Simulation summary

Hf2S in P63/mmc by DFT-PBE → average DOS within approximately ±0.2 eV of the Fermi level 0.420 states/eV per atom
ZnPt in P213, cubic by DFT-PBE → average DOS within approximately ±0.2 eV of the Fermi level 0.397 states/eV per atom
TiS2 in P-3m1, trigonal, ultrathin sheet, 3 layers by PBE+D3(BJ) (remark: doubtful) → average DOS within approximately ±0.2 eV of the Fermi level 0.147 states/eV per atom
Li3YBi2 in P-3m1, trigonal by DFT-PBE (remark: doubtful) → average DOS within approximately ±0.2 eV of the Fermi level 0.068 states/eV per atom
MnFeNi (100) in I4mm, tetragonal, 3.6 Å film by WC → average DOS within approximately ±0.2 eV of the Fermi level 1.173 states/eV per atom, spin polarisation near the Fermi level -35.68 %, maximum local spin moment 3.835 Bohr magnetons
TaW in Pm-3m, (110) surface, 9.2 Å film by DFT (LDA) → average DOS within approximately ±0.2 eV of the Fermi level 0.844 states/eV per atom
vulcanite (CuTe), ultrathin sheet, 1 layer by PBE+D3 → average DOS within approximately ±0.2 eV of the Fermi level 0.345 states/eV per atom
TiTaCN in R3m, (11-20) surface, 6.1 Å film by DFT-PBE (remark: doubtful) → average DOS within approximately ±0.2 eV of the Fermi level 0.423 states/eV per atom
TaSe2 in C2/m, monoclinic, ultrathin sheet, 2 layers by DFT-PBE → average DOS within approximately ±0.2 eV of the Fermi level 0.466 states/eV per atom
NiAs-type CrSb in P63/mmc, (10-10) surface, 3.5 Å film by DFT-PBE → average DOS within approximately ±0.2 eV of the Fermi level 1.032 states/eV per atom, spin polarisation near the Fermi level 20.63 %, maximum local spin moment 3.158 Bohr magnetons
delafossite PdCoO2 in R-3m, (11-20) surface, 4.2 Å film by DFT-PBE → average DOS within approximately ±0.2 eV of the Fermi level 0.840 states/eV per atom
HfTaNbC3 in I4mm, tetragonal by DFT-r2SCAN → average DOS within approximately ±0.2 eV of the Fermi level 0.302 states/eV per atom
alpha′-Ag3In in Pm-3m, (111) surface, 7.3 Å film by DFT-PBE → average DOS within approximately ±0.2 eV of the Fermi level 0.452 states/eV per atom
Fe3Sn, (0001)-cut slab, about 8 Å thick, with Ge for the outermost Sn by DFT-r2SCAN → average DOS within approximately ±0.2 eV of the Fermi level 0.858 states/eV per atom, spin polarisation near the Fermi level -55.99 %, maximum local spin moment 2.874 Bohr magnetons
TiTaSiGe in Pmn21, (100) surface, 3.5 Å film by revPBE → average DOS within approximately ±0.2 eV of the Fermi level 1.137 states/eV per atom
ZrMoN2 in P-6m2, (11-20) surface, 4.5 Å film by DFT-PBE → average DOS within approximately ±0.2 eV of the Fermi level 0.585 states/eV per atom
PtTe2, (10-10) film, about 14 Å thick, with S for the outermost Te by DFT-PBE → average DOS within approximately ±0.2 eV of the Fermi level 0.523 states/eV per atom
Ti2NbN3 in I4/mmm, (001) surface, 6.4 Å film by DFT-PBE → average DOS within approximately ±0.2 eV of the Fermi level 0.340 states/eV per atom
Th2SiGe (010) in Pmc21, orthorhombic, 17.6 Å film by DFT-PBEsol → average DOS within approximately ±0.2 eV of the Fermi level 0.795 states/eV per atom
RuPt4 in I4/mmm, tetragonal by DFT-PBEsol → average DOS within approximately ±0.2 eV of the Fermi level 1.261 states/eV per atom
4H-Ag in P63/mmc, (0001) surface, 11.7 Å film by PBE+SOC → average DOS within approximately ±0.2 eV of the Fermi level 0.288 states/eV per atom
CuBiOTe in P4/nmm, (100) surface, 6.1 Å film by DFT-PBE (remark: doubtful) → average DOS within approximately ±0.2 eV of the Fermi level 0.154 states/eV per atom
Ti3MoN2 (100) in Imm2, orthorhombic, 8.3 Å film by DFT-r2SCAN → average DOS within approximately ±0.2 eV of the Fermi level 0.681 states/eV per atom
AlCu in R-3m, (10-10) surface, 4.0 Å film by DFT-PBEsol → average DOS within approximately ±0.2 eV of the Fermi level 0.475 states/eV per atom